First-principles data

According to r2SCAN, the Er₃Pt₄(101̄0) surface (R3̄) has a WF of 3.41 eV. According to PBE, the (100) surface of CsCl-type IrGa (Pm-3m) has a WF of 4.29 eV. At the PBE level, the BaIr₆B₂(001) surface (P4/mmm) shows a WF of 1.78 eV. At the PBE level, the BaLaAu₂Ge₂(0001) surface (P3̄m1) shows a WF of 1.59 eV. At the r²SCAN+rVV10 level, the (001) surface of Tl2O2(CO3) (Cmcm) shows a WF of 6.43 eV. At the r2SCAN level, the LaRhGe(100) surface (P2₁/c) shows a WF of 2.88 eV. At the PBE level, the α-ThSi₂(105) surface shows a WF of 3.63 eV. According to r2SCAN, the Lu₂OsIr(110) surface (Fm3̄m) has a WF of 4.05 eV.